Simulation summary

Crystal, Space group, System, Functional, Remark, Result
magnesium aluminate spinel, #227, Au-for-Mg substitution, r2SCAN, -, gold Bader net charge at a total defect charge of +2 1.34 e; gold Bader net charge at a total defect charge of 0 0.84 e; gold Bader net charge at a total defect charge of -1 0.41 e
B3 aluminum phosphide, -, Au-for-Al substitution, r2SCAN, this charge state isn't settled, gold Bader net charge at a total defect charge of +1 -0.13 e; gold Bader net charge at a total defect charge of 0 -0.14 e
ordered GeSe0.75S0.25, #2, "Au interstitial, alloy with ordered site occupancies", r²SCAN+rVV10, -, gold Bader net charge at a total defect charge of +1 -0.24 e
luzonite Ga0.75Al0.25As, -, "Au-for-Al substitution, alloy with ordered site occupancies", r2SCAN, -, gold Bader net charge at a total defect charge of -1 -0.27 e; gold Bader net charge at a total defect charge of -2 -0.33 e